First-principles data

- RbNaHfF6 [P-31c]: DFT (r2SCAN) electrons per atom (filled shells, Rb 4p) 6.0, band centre from the valence band top (filled shells, Rb 4p) -5.87 eV, electrons per atom (filled shells, Hf 5d) 1.5, band centre from the valence band top (filled shells, Hf 5d) -1.83 eV, electrons per atom (filled shells, F 2p) 5.6, band centre from the valence band top (filled shells, F 2p) -0.84 eV
- Zr2NiSi2 [No. 12]: DFT (r2SCAN) mean interband ε2 from 800 to 2500 nm 28
- CsRb2ZnCl5 [No. 140]: hybrid DFT (HSE06) theoretical band gap 5.74 eV
- Sr8AuGa2 [Cm]: DFT (r2SCAN) electrons per atom (filled shells, Au 5d) 9.9, band centre from the Fermi level (filled shells, Au 5d) -4.60 eV, electrons per atom (filled shells, Ga 4s) 1.7, band centre from the Fermi level (filled shells, Ga 4s) -5.63 eV, electrons per atom (filled shells, Ga 4p) 3.5, band centre from the Fermi level (filled shells, Ga 4p) -0.90 eV
- ZrTiV4 [I-4m2]: DFT (r2SCAN) mean Bader charge (Zr) 1.04 e, mean Bader charge (Ti) 1.06 e, mean Bader charge (V) -0.52 e
- YRhCuGe2 [No. 119]: DFT (r2SCAN) plasma frequency 4.81 eV, rms Fermi velocity 4.69 ×10⁵ m/s, resistivity times mean free path 11.4 ×10⁻¹⁶ Ω m², lowest plasma frequency 4.18 eV, highest plasma frequency 5.88 eV, resistivity times mean free path along best axis 8.29 ×10⁻¹⁶ Ω m²
- Zr2Pd2Ag2InAl [No. 115]: DFT (r2SCAN) mean interband ε2 from 800 to 2500 nm 27
- CrTa2O5N [P21]: r²SCAN+U energy above hull 47 meV/atom, density 8.33 g/cm³, formation energy with spin-orbit coupling -2.609 eV/atom
- KSr2TiCl8 [P2/m]: hybrid DFT (HSE06) sizes of the largest moments within atomic spheres (Ti) 0.83 μB
- LaCoGa2 [Cmmm]: DFT (r2SCAN) elastic constant (C11) 155 GPa, elastic constant (C12) 51.3 GPa, elastic constant (C13) 41.4 GPa, elastic constant (C22) 160 GPa, elastic constant (C23) 63.1 GPa, elastic constant (C33) 135 GPa
- La2MoO5 [P4/m]: r²SCAN+U energy above hull 49 meV/atom, density 6.14 g/cm³
- Mg5Au3Sn [P63/mcm]: DFT (r2SCAN) mean Bader basin volume (Mg) 6.5 Å³, mean Bader basin volume (Au) 38.5 Å³, mean Bader basin volume (Sn) 26.4 Å³
- Tl2CeGeS4 [P2/m]: r²SCAN+rVV10 energy above hull 107 meV/atom, cohesive energy 4.15 eV/atom, density 6.14 g/cm³, formation energy with spin-orbit coupling -0.941 eV/atom
- Hf4Zn3Ga [No. 47]: DFT (r2SCAN) colour CIELAB (L*) 77, colour CIELAB (a*) 1, colour CIELAB (b*) 1, colour CIELAB (C*) 1
- MnIn2SbO8 [No. 65]: r²SCAN+U interband ε2 (3 eV) 2.2, interband ε2 (5 eV) 4.1
- Zr2AuZn2 [No. 127]: DFT (r2SCAN) interband ε2 (0.5 eV) 42, interband ε2 (0.75 eV) 33, interband ε2 (1 eV) 28, interband ε2 (1.25 eV) 25, interband ε2 (1.5 eV) 24, interband ε2 (2 eV) 23
- Ba2Rh2Ga3 [No. 12]: DFT (r2SCAN) field gradient Vzz (Ba) -17.4 ×10²¹ V/m², field gradient's asymmetry (Ba) 0.36, quadrupole coupling size (Ba) 99.4 MHz, highest NQR line (Ba) 50.8 MHz, field gradient Vzz (Rh) -9.94 ×10²¹ V/m², field gradient's asymmetry (Rh) 0.91
- CuGeTeO6 [No. 15]: DFT (r2SCAN) electron density of states mass 10 m_e, effective density of conduction states at 300 K 8.5e+20 per cm³, distance to the next conduction band of its spin 0.00 eV, hole mass 8.3 m_e, hole density of states mass 11 m_e, effective density of valence states at 300 K 9.3e+20 per cm³
- Y4InTe2Se [P2/m]: r²SCAN+rVV10 states at the Fermi level per eV per atom of its element (Y 4d) 0.64, states at the Fermi level per eV per atom of its element (In 5s) 0.004, states at the Fermi level per eV per atom of its element (In 5p) 0.39, states at the Fermi level per eV per atom of its element (Te 5s) 0.004, states at the Fermi level per eV per atom of its element (Te 5p) 0.082, states at the Fermi level per eV per atom of its element (Se 4p) 0.048
- ScSbTe3 [Pnma]: r²SCAN+rVV10 gap slope with pressure -21.9 meV/GPa, theoretical gap slope with log volume 0.58 eV, theoretical least direct gap slope with log volume 0.11 eV, hydrostatic bulk modulus 26.5 GPa
- Mg5Pt6Ga [No. 71]: DFT (r2SCAN) theoretical band gap with spin-orbit coupling 0.00 eV
- HfTiMnIn [No. 99]: DFT (r2SCAN) formation energy -0.18 eV/atom
- MnWO3F2 [No. 63]: hybrid DFT (HSE06) theoretical least direct gap 3.70 eV, theoretical band gap with spin-orbit coupling 3.67 eV
- AlNSCl3 [No. 14]: r²SCAN+rVV10 mean Bader charge (Al) 2.48 e, mean Bader charge (N) -1.57 e, mean Bader charge (S) 1.46 e, mean Bader charge (Cl) -0.79 e